{"formula": "Al2In5N2P5", "sg": "Imm2, No. 44", "case": "neutral V(Al) (next to 4 P), 28-atom supercell, elemental reference states", "xc": "N12", "remark": "doubtful: it includes the strain energy of another functional's geometry", "E_f [eV]": 4.36}
{"formula": "Si", "sg": "Ia-3", "case": "Pd substituting for Si, 1 in 64", "xc": "PBEsol+DMFT", "maximum dynamically screened moment of a d shell in the paramagnetic state [μB]": 0.017, "largest instantaneous d-shell magnetic moment [μB]": 0.661}
{"formula": "K3AuSn4", "sg": "Pmmn", "case": "Bi substituting for Sn (site 2 of 2), 1 in 16", "xc": "DFT-r2SCAN", "lattice parameter along the a axis [Å]": 6.924, "lattice constant b [Å]": 12.72, "length of lattice vector c [Å]": 6.570, "⟨d⟩ from the doped site to its 4 NNs [Å]": 3.121, "ΔV/V (per-atom volumes) [%]": -0.576}
{"formula": "rutile-type ruthenia", "case": "N(O), 1 out of 16", "xc": "DFT-r2SCAN", "lattice parameter along the a axis [Å]": 4.520, "length of lattice vector c [Å]": 3.072, "⟨d⟩ from the doped site to its 3 NNs [Å]": 1.891, "ΔV/V (per-atom volumes) [%]": 0.345}
{"formula": "Cu2In2Sb", "sg": "C2/m", "case": "(100) surface, 17.2 Å film", "xc": "optB86b-vdW", "remark": "doubtful: it includes the strain energy of another functional's geometry", "surface energy [J/m²]": 0.61}
{"formula": "Ba5Bi3", "sg": "P63/mcm, No. 193", "case": "La(Ba) (14-fold site), 1 out of 20", "xc": "r²SCAN+D3(BJ)-ATM", "substitution energy E_sub [eV]": 0.78}
{"formula": "Cu3O5Sr2", "sg": "Cmmm, No. 65", "case": "Br(O) (site 1 of 3), doped with 10% bromine", "xc": "DFT-r2SCAN", "D(E) averaged from about 0.4 eV below to about 0.4 eV above EF [states/eV per atom]": 0.175}
{"formula": "RaCd2P2", "sg": "P-3m1", "case": "(11-20) surface, 8.8 Å film", "xc": "DFT-PBEsol", "surface energy [J/m²]": 0.62}
{"formula": "Co3Cu4Ni", "sg": "Amm2, No. 38", "case": "neutral V(Co) (next to 4 Co, 6 Cu and 2 Ni), periodic cell with 32 atoms", "xc": "DFT-PBEsol", "D(E) averaged from about 0.4 eV below to about 0.4 eV above EF [states/eV per atom]": 0.907, "spin polarisation of the electronic states near the Fermi level [%]": -60.05, "net spin magnetization integrated over the cell [μB]": 19.48, "maximum spin magnetic moment on a single atom [μB]": 1.649}
{"formula": "Fe2Hf3Si4", "sg": "C2/m", "case": "neutral Fe-on-Si antisite (next to 1 Fe and 2 Si), 36-atom cell", "xc": "DFT-r2SCAN", "remark": "doubtful", "spin polarisation of the electronic states near the Fermi level [%]": -1.48, "maximum spin magnetic moment on a single atom [μB]": 1.968}
{"formula": "Pd2SbSn4", "sg": "R-3m, No. 166", "case": "(0001) facet, 9.5 Å thick layer", "xc": "PBEsol+DMFT", "maximum dynamically screened moment of a d shell in the paramagnetic state [μB]": 0.003, "largest instantaneous d-shell magnetic moment [μB]": 0.701, "effective mass enhancement": 1.004}
{"formula": "RbGeVCl6", "sg": "P312", "xc": "MACE-MPA-0+D3(BJ) (machine-learned potential)", "elastic stiffness coefficient c44 [GPa]": 7.39, "Poisson's ratio (Hill)": 0.322, "longitudinal wave velocity of the polycrystalline aggregate [km/s]": 2.998, "transverse sound velocity vt of the polycrystalline aggregate [km/s]": 1.536, "elastic Debye temperature θD [K]": 164.9}
{"formula": "C5Hf4Nb", "sg": "C2/m, No. 12", "case": "Ti(Hf) (site 1 of 2), 1 out of 12", "xc": "HISS", "D(E) averaged from about 0.4 eV below to about 0.4 eV above EF [states/eV per atom]": 0.143}
{"formula": "Mg4AgIn5", "sg": "P4/mmm", "case": "neutral Mg-on-In antisite (site 1 of 3), 40-atom cell, from the pure elements", "xc": "DFT-PBEsol", "E_f [eV]": 0.18}
{"formula": "Ba2Sc2O5", "sg": "Ima2", "xc": "B3LYP", "theoretical largest eigenvalue gap in the neighborhood of the Fermi level [eV]": 4.583, "theoretical HOMO-LUMO energy gap ΔEHL [eV]": 4.583}
{"formula": "As8Ge2PbSnZn4", "sg": "C2, No. 5", "xc": "PBEsol+D3", "volume per atom [A^3/atom]": 23.7}
{"formula": "MoPdTi2", "sg": "Fm-3m, No. 225", "xc": "DFT-r2SCAN", "theoretical bandgap energy [eV]": 0.00}
{"formula": "MgCr6P4", "sg": "P-6m2", "case": "neutral Cr vacancy (4-fold site), 33-atom cell, from the pure elements", "xc": "DFT-PBEsol", "E_f [eV]": 0.80}
{"formula": "Si3Y", "sg": "I4/mmm, No. 139", "case": "Mo(Y) (site 2 of 2), doped with 25% molybdenum", "xc": "vdW-DF-cx", "D(E) averaged from about 0.4 eV below to about 0.4 eV above EF [states/eV per atom]": 0.408}
{"formula": "Ge2I6Sr", "sg": "C2/m, No. 12", "case": "isolated sheet, 1L nanosheet", "xc": "HSE12", "electron affinity (EA) [eV]": 3.44}
{"formula": "CoI2O6", "sg": "P21", "case": "P substituting for O (site 1 of 6), 1 in 24", "xc": "r²SCAN+rVV10", "net spin magnetization integrated over the cell [μB]": 11, "maximum spin magnetic moment on a single atom [μB]": 2.627}
{"formula": "Al2GaZr", "sg": "P4/mmm, No. 123", "case": "Sc(Zr), 1 out of 8", "xc": "MS-B86bl", "substitution energy E_sub [eV]": 0.02}
{"formula": "As3BaMn3", "sg": "P63/m, No. 176", "case": "(10-10) facet, 15.0 Å thick layer", "xc": "DFT-HSE06", "theoretical bandgap energy [eV]": 0.00}
{"formula": "C4Ta3Ti5", "sg": "R3m, No. 160", "xc": "DFT-r2SCAN", "remark": "doubtful: the average over energy may be far from the value at the Fermi level itself, and can even change the other way", "D(E) averaged from about 0.4 eV below to about 0.4 eV above EF [states/eV per atom]": 0.608}